First-principles data

crystal; case; functional; remark; enthalpy difference with respect to the NiAs-type structure [meV/atom]
rock-salt CaTe; at 1.5 GPa; WC; doubtful: it includes the strain energy of another functional's geometry; -48.41